DFT results

trigonal SrCoSeO6 (P312), neutral Co self-interstitial, 27-atom supercell / PBEsol / electronic DOS in a window of about ±0.4 eV centered on the Fermi energy 0.016 states/eV per atom / cell spin magnetic moment 0.000 Bohr magnetons / largest single-site spin moment (m_max) 0.000 Bohr magnetons
rhombohedral KBiSTe (R3m) / LDA (remark: doubtful) / hole eff. mass (directional harmonic avg.) 2.115 mₑ
monoclinic MnFeS3(010) surface (P21/m), 8.1 Å thick film / PBEsol (remark: doubtful) / γ_surf 0.69 J m⁻²
CdZnTe2 (Pmc21), (110) surface, 7.7 Å film / LDA (remark: doubtful: it includes the strain energy of another functional's geometry) / γ_surf 0.39 J m⁻²
monoclinic Ta2W (C2/m), Mo on the W site, 1 of 12 replaced / PBEsol / electronic DOS in a window of about ±0.4 eV centered on the Fermi energy 0.912 states/eV per atom
orthorhombic Ag3AsS4 (Pmn21), W on the Ag site (site 2 of 2), 1 of 12 replaced / r2SCAN / mean distance between the dopant and its 4 nearest neighbours 2.207 angstrom / ΔV/V (per-atom volumes) 3.362 %
PdSeO3, neutral Se vacancy defect in a sheet, 40-atom supercell / AM05 (remark: doubtful) / ionisation energy 5.16 eV
monoclinic Sr3Pd7Si2 (C2/m), As on the Si site, 1 of 6 replaced / PET-OMat-S (machine-learned potential) / substitution energy 0.70 eV
rhombohedral HgZn2S3(11-20) surface (R3m), 7.8 Å thick film / mBEEF / EA 4.23 eV
Mn2Al3Si2 (Cm), (010) surface, 6.0 Å film / PBEsol+DMFT / calculated bandgap energy 0.00 eV
monoclinic PdAu2Sn6(100) surface (C2/m), 10.1 Å thick film / PBEsol (remark: doubtful) / electronic DOS in a window of about ±0.2 eV centered on the Fermi energy 0.540 states/eV per atom
hexagonal KAgLa2Cd2F12 (P-6) / PBEsol / atomic volume 13.7 Å3/atom
MAX-phase V2GaC / TM / electronic DOS in a window of about ±0.4 eV centered on the Fermi energy 0.565 states/eV per atom
CuCd2AlS4 (I-4) / HSE06 (remark: doubtful: two programs disagree under PBEsol) / atomic volume 21.8 Å3/atom
monoclinic InGa2Al2P5 (Cm), neutral P vacancy defect (next to 1 Al, 1 Ga and 2 In), 30-atom supercell / r2SCAN / calculated largest energy gap near the Fermi level 1.020 eV / calculated electronic gap between occupied and empty levels 0.347 eV
CuCrSnSe4 (Imma) / r2SCAN / atomic volume 22.1 Å3/atom
trigonal Ni3Au2CuSn6(11-20) surface (P-31m), 3.5 Å thick film / PBEsol (remark: doubtful) / electronic DOS in a window of about ±0.2 eV centered on the Fermi energy 0.670 states/eV per atom
trigonal La2Pt2SbP(11-20) surface (P3m1), 4.4 Å thick film / SOGGA (remark: doubtful: it includes the strain energy of another functional's geometry) / γ_surf 1.07 J m⁻²
cubic perovskite RbNiF3 / LDA+U / largest single-site spin moment (m_max) 1.717 Bohr magnetons
monoclinic Zn3Ta2O8 (C2/c), B on the Zn site (site 2 of 2), 1 of 6 replaced / r2SCAN / cell spin magnetic moment 1 Bohr magnetons / largest single-site spin moment (m_max) 0.319 Bohr magnetons
orthorhombic ordered Rb0.5K0.5Au(010) surface (Amm2), 9.3 Å thick film / r2SCAN (remark: doubtful: the cells may differ in a second way, such as a distortion that only some of them made, so their differences needn't come from the stated change) / γ_surf 0.37 J m⁻²
rhombohedral MoCo3Si4 (R3) / PBEsol / electronic DOS in a window of about ±0.4 eV centered on the Fermi energy 0.750 states/eV per atom
trigonal BaRuTeO6 (P312) / r2SCAN / calculated bandgap energy 0.60 eV
tetragonal Y4IrAg3(110) surface (P4/mmm), 9.9 Å thick film / HSE06 / calculated bandgap energy 0.00 eV
BeCd4Se5 (I-4) / r2SCAN / hole eff. mass (directional harmonic avg.) 0.291 mₑ / Voigt–Reuss–Hill shear modulus 20.10 GPa / Hill Young's modulus E_H 53.92 GPa / elastic tensor component C11 77.92 GPa / elastic tensor component C12 42.29 GPa / elastic tensor component C13 48.65 GPa
triclinic H4Mn2P2SO9 (P1), distant dopant pair / GW (G0W0@r²SCAN) (remark: not the ground state; doubtful) / calculated largest energy gap near the Fermi level 2.654 eV
trigonal TiSi2 (P3212), Ag on the Ti site, 1 of 9 replaced / r²SCAN+SOC (remark: doubtful: it includes the strain energy of another functional's geometry) / substitution energy 3.36 eV
Sb2STe2 (R3m), Bi substituting for Te (6-fold site), under +1.2% of biaxial strain in the (0001) plane, 7.14% Bi / rev-vdW-DF2 / unit-cell parameter a 4.234 angstrom / lattice constant c 28.81 angstrom / mean distance between the dopant and its 6 nearest neighbours 3.165 angstrom / ΔV/V (per-atom volumes) 0.335 %
W2S3Se (Pc), sheet, 1 layer / r²SCAN+D3(BJ) (remark: doubtful) / EA 3.65 eV
In4Al3GaS6Se2, sheet / PBEsol+D3 (remark: doubtful: it includes the strain energy of another functional's geometry) / ΔE_mix vs. isostructural 2D In2Ga2S3Se and 2D In2Al2S3Se 4.835 meV/atom
Pb4S3Se (Fmm2), neutral Pb interstitial, 32-atom cell, from the pure elements / PBEsol / formation energy E_f 2.60 eV
monoclinic Te2As2S (C2/m) / rVV10 / bulk modulus K 38 GPa